Y2ScZn (space group P4mm), (110) slab, 9.7 Å slab by HISS -> work function Φ 3.1 eV
ZrIr2Si, thin (001)-oriented layer, approximately 10 Å thick, indexed in the ordered unit cell, with Ni on the outermost Ir sites by r²SCAN -> work function Φ 4.1 eV